DFT results

LaCu2InO4 (P-3m1) (+3% biaxial strain in the (0001) plane, other dimensions held) was studied in HSE06 (remark: without LO-TO splitting), where its highest-frequency Γ mode without LO–TO splitting equals 672 cm⁻¹.
Na$_2$SnGeCl$_6$ (No. 146) (-1% uniaxial strain parallel to [1$\bar{1}$00]) was studied in PBEsol, where its calculated E$_g$^dir equals 2.844 eV.
SnSi$_4$C (No. 44) was studied in HISS, where its Debye temperature Θ$_D$ from the average sound velocity equals 569.8 K.
Within LDA, Y2ScZn (P4mm) is found to have a cell volume per atom of 23.5 Å³/atom.
Ti4C (I41/amd) was studied in HSE06, where its density of states N(E) averaged over approximately E$_F$ ± 0.2 eV equals 0.722 states/eV per atom.
Sn$_4$Pb$_2$SiC (No. 82) was studied in SG4, where its heat of formation equals 0.44 eV per atom.
Within r2SCAN, V$_2$InN (No. 194) is found to have an intrinsic resistivity at 300 K of 50.7 μΩ cm.
InGa4As3Sb2 (R3m) was studied in LDA (remark: doubtful: it includes the strain energy of another functional's geometry), where its heat of formation equals -0.18 eV per atom.
Na$_2$CdSnBr$_6$ (No. 146) was studied in PBEsol, where its cell length a equals 7.310 Å, its c equals 19.59 Å, its crystal density equals 4.158 g/cm3 and its mean nearest-neighbour (NN) spacing equals 2.814 Å.
Within HSE06, Mn$_5$Ge (No. 164) is found to have a density of states N(E) averaged over approximately E$_F$ ± 0.2 eV of 0.472 states/eV per atom, a spin polarization near the Fermi level of -58.63 %, a G$_H$ of 29.68 GPa, a polycrystalline Young's modulus (Hill) of 76.16 GPa, a C11 of 134.4 GPa and a C12 of 29.29 GPa.
Cu2GaBTe4 (I-4) (+1% uniaxial strain along [100]) was studied in SevenNet-l3i5+D3(BJ) (machine-learned potential), where its cell volume per atom equals 24.2 Å³/atom.
Within HSE06+D3(BJ), ordered SiS₀.₅Te₀.₅Se (Cm) is found to have a lowest zone-centre optic mode frequency (negative when imaginary) of 61.11 cm⁻¹.
Within HSEsol+SOC, Y2Ni2Te (P-6m2) (+2% biaxial strain in the (0001) plane, other dimensions held) is found to have a calculated VBM–CBM gap of 0.00 eV.
SbAlO2S (P4mm) was studied in BLYP, where its lowest zone-centre optic mode frequency (negative when imaginary) equals 19.39 cm⁻¹, its orientationally averaged electronic relative permittivity ε$_r$,∞ equals 7.300, its orientationally averaged refractive index in the long-wavelength limit equals 2.702 and its Δn (n$_e$ − n$_o$) equals -0.528.
BeHg4S3Te2 (R3m) was studied in r2SCAN+D3(BJ), where its heat of formation equals -0.19 eV per atom.
Sr$_3$CaMg$_2$ (No. 123) was studied in AM05, where its density of states N(E) averaged over approximately E$_F$ ± 0.2 eV equals 0.978 states/eV per atom.